First-principles data

According to hybrid DFT (HSE06), HgSO$_4$ [Pmn2$_1$] has a static ε$_r$ of 14.0.